First-principles data

An In atom (bonded to 6 O at 2.09 to 2.42 Å) in amorphous In-Zn mixed oxide with a molar In-to-Zn ratio of 2:1 (defect-free, melt-quenched sample 3) was studied in LAK on r2SCAN geometries (remark: such values missed their lab check, which had only other elements; a learned potential made the glass), where its indium-115 quadrupolar coupling C_Q equals -201 MHz.
Within HSE06 on r2SCAN geometries, an In atom (bonded to 5 O; 3.38 Å from the defect) at an O vacancy (charge 0; the missing O was bonded to 3 In; nearest metals In at 1.9 Å, In at 2.0 Å, In at 2.3 Å, In at 2.5 Å and In at 3.4 Å) in amorphous In2O3 (remark: such values missed their lab check, which had only other elements; a learned potential made the glass; it may ionize in a larger cell; includes a lasting rearrangement of the glass) is found to have an indium-115 quadrupolar coupling C_Q of -218 MHz.
An In atom (bonded to 6 O; 2.37 Å from the defect) at interstitial H (charge -1; as a hydroxyl; nearest metals In at 2.4 Å, In at 2.5 Å, In at 2.5 Å, In at 2.6 Å and Ga at 3.0 Å) in amorphous In-Ga mixed oxide with a molar In-to-Ga ratio of 2:1 was studied in r²SCAN (remark: such values missed their lab check, which had only other elements; a learned potential made the glass; metals trap two of the electrons, and in HSE06 such forms are almost never as stable as charge +1; includes a lasting rearrangement of the glass), where its indium-115 quadrupolar coupling C_Q equals -193 MHz and its electric field gradient asymmetry parameter equals 0.75.
Within LAK on r2SCAN geometries, an In atom (bonded to 5 O; 2.82 Å from the defect) at an O vacancy with one H 3.4 Å away (charge -1; as H on metal; the missing O was bonded to 2 In, 1 Ga and 1 Zn; the metals nearest to the vacant site are In at 1.9 Å, In at 1.9 Å, In at 2.5 Å, Zn at 2.5 Å and Ga at 3.3 Å) in amorphous In-Ga-Zn-O (In:Ga:Zn = 3:1:1) (remark: such values missed their lab check, which had only other elements; a learned potential made the glass; metals trap two of the electrons, and in HSE06 such forms are almost never as stable as charge +1) is found to have an indium-115 quadrupolar coupling C_Q of -178 MHz.
An In atom (with a share of the trapped electrons; neighbours O at 2.13, 2.19 and 2.25 Å; nearest metal In at 2.90 Å; 4.35 Å from the defect) at interstitial H (charge -1; as a hydroxyl; nearest metals In at 2.6 Å, Zn at 2.6 Å, In at 2.7 Å, Ga at 2.8 Å and Ga at 3.0 Å) in amorphous In-Ga-Zn-O (In:Ga:Zn = 3:2:1) was studied in LAK on r2SCAN geometries (remark: such values missed their lab check, which had only other elements; a learned potential made the glass; it may ionize in a larger cell; metals trap two of the electrons, and in HSE06 such forms are almost never as stable as charge +1), where its indium-115 quadrupolar coupling C_Q equals -321 MHz and its electric field gradient asymmetry parameter equals 0.70.